First-principles data

formula	space group	method	result
HfO4W	P-1, triclinic	r2SCAN+U	E_form -2.80 eV per atom
Ni7Fe10TiO24	C2/m	r2SCAN	shear modulus of elasticity 77 GPa; elastic modulus 205 GPa